DFT results

| Crystal | System | Theory | Remark | Infrared intensity I⊥ (per cell, field perpendicular to the surface plane) [km/mol] |
|---|---|---|---|---|
| α-cristobalite SiO2(101) surface with 4.9 single silanol groups per nm² | band of the Mo-O stretch of O bonded to Mo (one mode per cell) at the reacting site after the step O-MoOCl3* + H2S → O-MoOCl2(SH)* + HCl (earlier: MoOCl4 binds at O-H and loses Cl as HCl), cell area 1.6 nm² | PBEsol | not checked against measurements; the product may have lower forms | 3.9 |
| hydroxylated (-111) face of monoclinic-phase HfO2 with singly coordinated OH at 2.3 nm⁻² and bridging OH at 2.3 nm⁻² | band of the Hf-O stretch of O bonded to Hf and Si (mixed with the antisymmetric Hf-O stretch of O bonded to three Hf and Si; one mode per cell) at the reacting site after the step O-H* + SiCl4 → O-SiCl3* + HCl, cell area 1.3 nm² | rev-vdW-DF2 | not checked against measurements; the product may have lower forms | 35 |
| H-saturated Si(100)-2×1 (two H per dimer, one on each Si) | band of the C-C stretch of CH3 bonded to C (mixed with the N-C stretch of CH2 bonded to C and N; Si-N stretch of N bonded to two C and Si; the lower in wavenumber of 2 such; one mode per cell) at the reacting site after the step Si-H* + Hf(NEtMe)4 → Si-NEtMe* + HfH(NEtMe)3, cell area 1.2 nm² | rev-vdW-DF2 | not checked against measurements; the product may have lower forms | 14 |
| amorphous InGaZnO4 slab bearing 6.9 OH per square nanometer of surface | band of the antisymmetric Al-C stretch of CH3 bonded to Al (mixed with the skeletal bend at Al bonded to two C and two O; one mode per cell) at the reacting site before the step O-H* + O-AlMe2* → (O)2AlMe* + CH4 (earlier: AlMe3 monomer binds at O-H and loses Me as CH4), cell area 1.2 nm² | rev-vdW-DF2 | not checked against measurements; one small patch, and a learned potential made the glass | 1.6 |
| β-Si3N4(0001) with 6.0 NH2 and 6.0 NH per nm² | band of the N-H stretch of hydrogen-bonded NH2 bonded to Hf and Si (the lower in wavenumber of 2 such; one mode per cell) at the reacting site after the step N-HfCl(NH2)2* + NH3 → N-Hf(NH2)3* + HCl (earlier: HfCl4 binds at N-H and loses Cl as HCl, then NH3 replaces the grafted group's Cl with NH2, releasing HCl (twice)), 1.5 nm² cell | r2SCAN+rVV10 | not checked against measurements; the product may have lower forms | 13 |
| bare Ru(0001) surface | band of the skeletal bend at N bonded to two C and two Ru (mixed with the antisymmetric Ru-N stretch of N bonded to two C and two Ru; skeletal bend at Ru bonded to N and 9 Ru; the lower in wavenumber of 2 such; one mode per cell) at the reacting site before the step SiMe3* → SiMe2* + Me* (earlier: SiMe3(NMe2) dissociates at its bond to NMe2), cell area 1.0 nm² | r2SCAN+rVV10 | not checked against measurements | 0.0 |
| bare Ir(111) surface | band of the antisymmetric Si-F stretch of F bonded to Si (the lower in wavenumber of 2 such; one mode per cell) at the reacting site before the step F* + SiF3* → SiF4 (earlier: SiF4 dissociates at its bond to F), cell area 1.0 nm² | rev-vdW-DF2 | not checked against measurements | 9.9 |
| bare Mo(110) surface | band of the symmetric Mo-C stretch of CH3 bonded to three Mo (one mode per cell) at the reacting site before the step Me* + H* → CH4 (earlier: CH4 dissociates at a bond to H), cell area 1.1 nm² | rev-vdW-DF2 | not checked against measurements | 0.1 |